DFT results

* MoWO6 [P4mm, No. 99], point defect Nb_{W}, on 1 of 4 sublattice sites: GGA-PBE lattice constant a 5.346 Å, lattice constant c 4.093 Å, mean distance from the doped site to its 5 nearest neighbours 1.943 Å, change in volume per atom 1.199 %
* wurtzite SiGe [P63mc, No. 186], neutral point defect V_{Ge}, 36-site supercell, μ_Ge at the Ge-rich limit: LDA (remark: doubtful: it includes the strain energy of another functional's geometry) formation energy 3.6 eV
* Nb2ScYO8 [P2, No. 3]: GGA-PBEsol theoretical band gap 3.4 eV
* stishovite (SiO2) [P42/mnm], (100) surface, 6.4 Å film: PET-OMat-S (machine-learned potential) surface energy 1.0 J/m²; vs experiment: SiO2 (phase not stated): mean surface energy = 0.3 J/m²
* ZnCdSeTe [R3m, No. 160], point defect Ag_{Zn}, on 1 of 7 sublattice sites: PET-OMat-S (machine-learned potential) substitution energy 1.2 eV
* antiperovskite InSc3N [Pm-3m, No. 221]: LDA density of states within about 0.4 eV of the Fermi level 0.456 states/eV per atom
* LaB6 [Pm-3m], (110) surface, 8.8 Å film: r²SCAN surface energy 2.9 J/m²
* BaCa2NBi [P4/mmm, No. 123]: PBE+D4 highest zone-centre vibration of the computed cell 283.4 cm⁻¹
* Sc2YLaO6(010) surface [Cm, No. 8], 5.1 Å slab: GGA-PBEsol electron affinity 0.8 eV
* MoWTe4 [Pmn21, No. 31], free-standing 2D crystal, 1 layer thick: PET-MAD-S 1.6 (machine-learned potential) (remark: doubtful: it includes the strain energy of another functional's geometry) formation energy -0.2 eV per atom
* Ti2ZrN3(010) surface [Immm, No. 71], 8.8 Å slab: PET-OMAD-S (machine-learned potential) surface energy 1.3 J/m²
* YKS2 [R-3m, No. 166], point defect As_{S}, 7.14% As doping: GGA-PBE net spin moment of the cell 0.999 μB, largest spin moment on one atom 0.287 μB